Simulation summary

Calculations on orthorhombic Pr2US5 (Pnma) with DFT (r2SCAN) yield an electron mass parallel to the a-axis of 0.73 mₑ, an electron effective mass along the b axis of 0.75 mₑ and an effective electron mass in the c direction of 0.97 mₑ.
Calculations on orthorhombic CaGdCuTe3 (Cmcm) with r2SCAN+rVV10 yield a hole effective mass along the c axis of 0.33 mₑ, an effective mass of holes in the a direction of 1.0 mₑ and a m*h,b of 1.4 mₑ.